r2SCAN+rVV10 run on LuScBr4Cl2 (C2/m), (100) surface finished: E_surf = 0.09 J/m²
r²SCAN run on Ta5Nb2(20-21) surface (No. 191) finished: E_surf = 2.44 J/m²
r²SCAN run on La3MgSb5(11-20) surface (No. 193) finished: E_surf = 0.59 J/m²
r²SCAN run on CdI (R-3m), (0001) surface finished: E_surf = 0.02 J/m²
r²SCAN run on Li8Sb (P-3m1), (01-11) surface finished: E_surf = 0.60 J/m²
r²SCAN run on AuBSe2(210) surface (No. 33) (remark: may be polar) finished: E_surf = 0.16 J/m²
r²SCAN run on Cu2MnSnO4(100) surface (No. 10) (remark: may be polar) finished: E_surf = 0.84 J/m²
r²SCAN run on Hf5ON4(001) surface (No. 87) finished: E_surf = 1.48 J/m²